Computed values

Crystal  Case  Theory  Remark  Result
one Ru-for-Si substitution 4.5 Å deep in CoSi2(111) with Si termination  -  RPBE on rescaled rev-vdW-DF2 geometries  the same calculation in rev-vdW-DF2 missed its lab check on pure metals; the thin clean slab is slightly more stable with its upper planes slid  substitution energy (Ru taken from solid Ru, Si returned to solid Si) 0.30 eV; segregation energy (from the like site 6.1 Å deep, negative if this site is favored) -0.02 eV
amorphous mixed oxide of indium, gallium and zinc in the atomic proportions 1:4:1  random atom, defectless  r²SCAN ΔSCF  not checked against measurements; a learned potential made the glass  core-level In 3d binding-energy shift (relative to its element's mean in the defect-free film, highest of 4 sites) 0.12 eV; scatter (1σ) of the core-level In 3d binding-energy shift (over 4 sites) 0.26 eV; core-level O 1s binding-energy shift (relative to its element's mean in the defect-free film, mean over 16 sites) 0.19 eV; core-level O 1s binding-energy shift (relative to its element's mean in the defect-free film, lowest of 16 sites) -0.40 eV; core-level O 1s binding-energy shift (relative to its element's mean in the defect-free film, highest of 16 sites) 1.09 eV; scatter (1σ) of the core-level O 1s binding-energy shift (over 16 sites) 0.43 eV
gaseous GeF3  -  PBE0-D3(BJ)  -  dipole moment 2.11 D; HOMO energy -8.82 eV; calculated HOMO-LUMO gap 3.75 eV; zero-point energy 16.8 kJ/mol; standard entropy at 298 K 300 J/(mol K); harmonic wavenumber of the strongest infrared band 719 cm-1
Mo(CH2CHCH2)Cp(CO) adsorbed on Mo(111)  -  rev-vdW-DF2  this method missed its lab check  formation energy (against Mo(s), CH4(g), H2O(g) and H2(g)) 6.39 eV